First-principles data

HSE06 hybrid DFT run on Hf₃ZrTi₂N₆ [P4/mmm] finished: electronic DOS in a window of about ±0.4 eV centered on the Fermi energy = 0.310 states/eV per atom
DFT-LDA run on MgZn2Be3As3H3 [R3] finished: electronic DOS in a window of about ±0.4 eV centered on the Fermi energy = 0.144 states/eV per atom
r2SCAN meta-GGA run on Ta₂P₂TeSe [C2] finished: electronic DOS in a window of about ±0.4 eV centered on the Fermi energy = 0.387 states/eV per atom, highest Gamma-point phonon wavenumber of the calculated cell = 336.1 cm⁻¹, E_mix (ref. TaPSe and TaPTe, both Immm) = 31.50 meV atom⁻¹
v2-sregTM run on Mg₂Y₆Ga₃Si [I4mm], -1.6% biaxial strain in the (001) plane finished: electronic DOS in a window of about ±0.4 eV centered on the Fermi energy = 0.640 states/eV per atom
r2SCAN meta-GGA run on Zr₄VWN₆ [C2/m] (remark: not the ground state) finished: electronic DOS in a window of about ±0.4 eV centered on the Fermi energy = 0.272 states/eV per atom, degree of spin polarisation around EF = 25.03 %, highest Gamma-point phonon wavenumber of the calculated cell = 577.2 cm⁻¹, maximum local spin moment = 2.006 Bohr magnetons
HISS run on Ti₃Mo₂WB₆ [C2] finished: electronic DOS in a window of about ±0.4 eV centered on the Fermi energy = 0.156 states/eV per atom
r2SCAN meta-GGA run on ScHfZr₃ [Cm] finished: electronic DOS in a window of about ±0.4 eV centered on the Fermi energy = 1.363 states/eV per atom, highest Gamma-point phonon wavenumber of the calculated cell = 200.3 cm⁻¹, E_mix (ref. ScZr₄ and ScHf₄, both I4/m) = 0.574 meV atom⁻¹
GGA-PBEsol run on NbCo₂Ga [I4/mmm] finished: electronic DOS in a window of about ±0.4 eV centered on the Fermi energy = 0.502 states/eV per atom, degree of spin polarisation around EF = 12.45 %, highest Gamma-point phonon wavenumber of the calculated cell = 252.7 cm⁻¹, maximum local spin moment = 1.012 Bohr magnetons
HSE12s run on Hf₁₀PbSi [C2/m] finished: electronic DOS in a window of about ±0.4 eV centered on the Fermi energy = 0.674 states/eV per atom
MS-B86bl run on TaTi2Ni6Al3 [Immm] finished: electronic DOS in a window of about ±0.4 eV centered on the Fermi energy = 0.712 states/eV per atom
HSE06 hybrid DFT run on SiSn [I213] finished: electronic DOS in a window of about ±0.4 eV centered on the Fermi energy = 0.252 states/eV per atom
r2SCAN meta-GGA run on BaSrRu₄Ge₂AsP [Amm2] finished: electronic DOS in a window of about ±0.4 eV centered on the Fermi energy = 0.455 states/eV per atom, highest Gamma-point phonon wavenumber of the calculated cell = 388.8 cm⁻¹, E_mix (ref. Sr₂Ru₄Ge₂AsP and Ba₂Ru₄Ge₂AsP, both Amm2) = 13.33 meV atom⁻¹
r2SCAN meta-GGA run on Au₅Sn [P-1] finished: electronic DOS in a window of about ±0.4 eV centered on the Fermi energy = 0.307 states/eV per atom, highest Gamma-point phonon wavenumber of the calculated cell = 123.9 cm⁻¹
DFT-LDA run on ZrSn₃Se₈ [P2/m] finished: electronic DOS in a window of about ±0.4 eV centered on the Fermi energy = 0.263 states/eV per atom
SOGGA run on Ti₃Fe₃Ir₃InGa₂ [Imm2] finished: electronic DOS in a window of about ±0.4 eV centered on the Fermi energy = 0.391 states/eV per atom, E_mix (ref. TiFeIrGa and TiFeIrIn, both F-43m) = 9.014 meV atom⁻¹
TM run on La3Y2LuSb3Bi3 [Cm] finished: electronic DOS in a window of about ±0.4 eV centered on the Fermi energy = 0.183 states/eV per atom